When the point defect Be(Ga) in GaInZnO4 (R3m, rhombohedral) (ordered model, q = -1, n_def = 1×10²⁰ cm⁻³, without phonon-carrier scattering) is calculated with PBEsol (partly with r2SCAN force constants) + T-matrix and Boltzmann transport (remark: the same calculation in r2SCAN missed its lab check on dopants that give free carriers; the defect's scattering is probably a little low; the real, disordered material conducts heat much less well), the phonon thermal conductivity parallel to the c-axis at T = 300 K is 15.0 W/m·K.